Simulation summary

strontium zirconium selenide (SrZrSe3) (space group Pnma, orthorhombic) by HSEsol => calculated bandgap energy 0.6 eV
C6H12O (space group Pc, monoclinic) by r²SCAN+rVV10 => formation energy per atom -0.3 eV atom⁻¹
InRh3Mg2 (space group Cmmm, orthorhombic) by RPBE => DFT-RPBE adsorption energy E_ads of O 0.00 eV, RPBE adsorption energy of CO -2.16 eV, RPBE adsorption energy of O relative to that of CO 2.157 eV
(20-21)-oriented Co12Nb2P7 surface (space group P-6, hexagonal) by r²SCAN => surface formation energy 2.1 J m⁻²
PdLaSi3 (space group I4mm, tetragonal) by r²SCAN => modulus of elasticity in shear 58 GPa, Young's modulus E 149 GPa
AlSiSe3 (space group P-31m, trigonal) by r²SCAN => formation energy per atom -0.7 eV atom⁻¹
InAgTeS (space group I212121, orthorhombic) by the study of doping limits (r²SCAN, against HSE06's band edges) => n-type dopability limit below the conduction-band minimum (CBM) -0.02 eV
CuY2Te (space group Cmcm, orthorhombic) by r²SCAN+rVV10 => modulus of elasticity in shear 34 GPa, Young's modulus E 88 GPa